DFT results

monoclinic RbCmW2O8 in C2/c; DFT-r2SCAN; separation of the two highest valence bands in the VBM spin channel: 0.00 eV
trigonal Be8Re3Ta in P3m1; DFT-r2SCAN; wavelength of the dip in reflectivity: 500 nm; R at the reflectance dip: 50 %
NH4CdCl3-type rubidium triiodoplumbate; r2SCAN+rVV10; E_f: -1.15 eV per atom
tetragonal GaY5S4 in I4/m; DFT-HSE06; theoretical Eg: 0.00 eV
orthorhombic Ga6La4O15 in Ima2; DFT-HSE06; theoretical direct gap Eg^dir: 4.73 eV; theoretical band gap with SOC: 4.73 eV
tetragonal terbium orthovanadate (TbVO4) in I41/amd; DFT-r2SCAN; me* in the ab plane: 1.4 m_0; electron effective mass along c: 0.99 m_0
orthorhombic Co2Zr3Ge3 in Cmcm; DFT-r2SCAN; Ge 4p orbital occupancy per atom: 3.1; EF-referenced center of mass of the occupied Ge 4p partial DOS: -3.43 eV
monoclinic Rh2La3Ca2 in C2/m; DFT-r2SCAN; C46: -1.4 GPa
orthorhombic Bi2Mg in Cmcm; r2SCAN+rVV10; CIELAB lightness: 81; CIELAB a* (+ red, − green): 2; CIELAB b*: 0.00; CIELAB chroma C*: 2
monoclinic Li3MnP2O8 in C2/c; r2SCAN+U; atomic volume: 9.9 Å3/atom
cubic Os4Lu3Si13 in Pm-3n; DFT-r2SCAN; CIELAB lightness: 75; CIELAB a* (+ red, − green): 0.00; CIELAB b*: 2; CIELAB chroma C*: 2
monoclinic BaBON in P21/c; DFT-r2SCAN; theoretical Eg: 3.20 eV
trigonal IrCo2Sb6 in P-31m; DFT-r2SCAN; atomic volume: 21.5 Å3/atom
triclinic Fe2MgGdO6 in P1; DFT-HSE06; theoretical direct gap Eg^dir: 1.32 eV
AgZnVO4 in I-4; GW (G0W0@r2SCAN); theoretical direct gap Eg^dir: 4.34 eV; quasiparticle weight at the valence band maximum: 0.74; quasiparticle weight at the conduction band minimum: 0.80; theoretical band gap with SOC: 4.12 eV; theoretical minimum direct band gap with spin-orbit coupling: 4.25 eV
hexagonal CsSb4O6I in P6/mmm; r2SCAN+rVV10 shifted to the HSE06 gap; refractive index n (λ → ∞): 2.06; ε_inf: 4.24; optical constant n at 589 nm: 2.15; zero-frequency electronic birefringence Δn(0): 0.167; birefringence (λ = 589 nm): 0.205; Abbe number: 16
monoclinic AuNb2Ta8 in C2/m; DFT-r2SCAN; average Bader charge of Ta: 0.14 e; average Bader charge of Nb: 0.19 e; average Bader charge of Au: -1.51 e
orthorhombic Mo2VB2 in Cmmm; DFT-r2SCAN; imaginary dielectric function ε2 (interband only) at 0.5 eV: 62; imaginary dielectric function ε2 (interband only) at 0.75 eV: 46; imaginary dielectric function ε2 (interband only) at 1 eV: 39; imaginary dielectric function ε2 (interband only) at 1.25 eV: 37; imaginary dielectric function ε2 (interband only) at 1.5 eV: 30; imaginary dielectric function ε2 (interband only) at 2 eV: 21
C6H5FN2O4 in Pc; r2SCAN+rVV10; VB1–VB2 splitting: 0.00 eV
hexagonal Ti4ZnN3 in P63/mmc; DFT-r2SCAN; unscreened intraband plasma energy: 3.12 eV; minimum Drude plasma frequency over polarization directions: 2.62 eV; lowest plasmon frequency: 13.71 eV; −ε1/ε2 at 633 nm: 0.20; absorptance averaged over the solar spectrum in the opaque limit: 39 %; T_vis of a 10 nm film: 26 %
tetragonal In3SbSe2 in I4/mmm; r2SCAN+rVV10; theoretical band gap with SOC: 0.00 eV
orthorhombic Tc4LaGe2 in Cmmm; DFT-r2SCAN; nearest-neighbour Tc–Tc distance: 2.53 Å; Tc–Ge nearest-neighbor distance: 2.60 Å; La–Ge nearest-neighbor distance: 3.23 Å
cubic Ga3CoSc in Pm-3m; DFT-r2SCAN; shear elastic modulus: 63.2 GPa; elastic modulus: 158 GPa; Poisson's ratio: 0.25; ρ: 6.91 g/cm3; hydrostatic bulk modulus: 107 GPa; universal anisotropy: 0.45
orthorhombic Sn3CuSr2 in Fmmm; DFT-r2SCAN; C44: 21.1 GPa; C55: 35.0 GPa; C66: 22.4 GPa
hexagonal Co3Ta2Si in P63/mmc; DFT-r2SCAN; site-averaged Ta spin moment (incl. induced contributions): 0.07 μ_B; site-averaged Co spin moment (incl. induced contributions): 0.08 μ_B
YPdP in P21/m; DFT-r2SCAN; average Bader charge of Y: 1.74 e; average Bader charge of Pd: -0.51 e; average Bader charge of P: -1.23 e
rhombohedral In2CeCsI6 in R3; r2SCAN+U; hole effective mass in the ab plane: 0.69 m_0; c-axis hole effective mass: 0.85 m_0
AuAlO2 in R-3m; r2SCAN shifted to the HSE06 gap; refractive index n (λ → ∞): 2.65; ε_inf: 7.05; optical constant n at 589 nm: 2.99; zero-frequency electronic birefringence Δn(0): 0.521; birefringence (λ = 589 nm): 0.869; absorption threshold for vertical transitions at α = 1 μm⁻¹: 2.71 eV
AuScS2 in P2/c; DFT-r2SCAN; Au–S nearest-neighbor distance: 2.31 Å; Sc–S nearest-neighbor distance: 2.57 Å
monoclinic KNdN4H8 in C2/c; r2SCAN shifted to the HSE06 gap; refractive index n (λ → ∞): 1.66; ε_inf: 2.75; optical constant n at 589 nm: 1.69; zero-frequency electronic birefringence Δn(0): 0.036; birefringence (λ = 589 nm): 0.046; Abbe number: 31
orthorhombic Ga6Au2Pd in Immm; DFT-r2SCAN; Pd 4d PDOS at EF (states/eV/Pd atom): 0.16; Au 5d PDOS at EF (states/eV/Au atom): 0.080; Ga 4s PDOS at EF (states/eV/Ga atom): 0.14; Ga 4p PDOS at EF (states/eV/Ga atom): 0.31
triclinic C24H20O10S2 in P-1; r2SCAN+rVV10; me* at 8° from the (010) plane normal: 4.1 m_0; me* (10° from [10−1]): 9.9 m_0